When a Re-for-Zr substitution (Re_Zr) in ferroelectric orthorhombic ZrO2 is calculated with hybrid DFT (HSE06) (remark: spin-orbit coupling matters here, and is left out; less sure for a partly filled d or f shell; a charge may not be stable; the host's gap may be too narrow), the (3+/2+) triple donor level above the valence band is 1.95 eV, the (3+/2+) triple donor level below the conduction band is 3.58 eV, the (2+/+) double donor level above the valence band is 1.97 eV and the (2+/+) double donor level below the conduction band is 3.56 eV.
We ran PBEsol ΔSCF on r²SCAN+rVV10 geometries on a surface Co atom (bonded to 9 Co, and to Al of the adsorbate; level with the adsorbate-free surface's top heavy atom; one of 3 alike) beside reacted AlMe3 (split into CH3Al (on Co) and 2 × CH3 (on Co)) on clean Co(0001) (coverage 1.19 per nm²) (remark: its lab check passed, but had no case like this; other products may be lower; about the mean of a spin-split line) and found that its binding energy offset of the cobalt 2p3/2 photoemission peak from the substrate's own peak is -0.16 eV.
When a recoiling N atom in Si3N4 (β-Si3N4 structure, off the threefold axes, bonded to 3 Si, 182-atom cell at 0 K, kicked along [-0.03 -0.1 0.13 1], 60° from pointing at a bonded neighbour, on a line that passes 0.3 Å from the Si atom 3.4 Å ahead, one trajectory after a recoil of 56.3 eV) is calculated with HSE06 on r²SCAN geometries (remark: not checked against measurements), the trajectory's peak potential energy above that of the defect-free crystal is 42.22 eV.
When the Σ5 (310)[001] symmetric tilt coincidence-site-lattice boundary in CsCl-type RuAl with Ti occupying the Al site (substituting for Al 2.6 Å from the boundary plane, one solute atom per 0.84 nm²) is calculated with DFT (r2SCAN) (remark: not checked against measurements), the segregation energy from substitutional solution in the RuAl bulk (negative when the solute is bound) is 0.19 eV.